Calculated properties

crystal; case; method; remark; principal ⁶⁹Ga hyperfine value (smallest in size) [MHz]; principal ⁶⁹Ga hyperfine value (middle in size) [MHz]; principal ⁶⁹Ga hyperfine value (largest in size) [MHz]
hexagonal GaN; Mn_Ga-V_Ga complex, charge -2, spin 3/2, about Cs symmetry, nucleus: Ga with 4 N at 1.94 to 1.96 Å, 3.18 Å from the atom with the most spin; HSE06; "may be spin-contaminated; the isotropic part lacks core polarization"; 14.6; 14.7; 16.5